Simulation summary

Ti6AlGaC2 (Fm-3m)
functional: r2SCAN
density: 4.703 g/cm³
mean NN distance: 2.253 angstrom
a: 8.321 angstrom
mean interatomic distance between aluminum and its 12 nearest neighbouring atoms: 2.942 angstrom
mean interatomic distance between gallium and its 12 nearest neighbouring atoms: 2.942 angstrom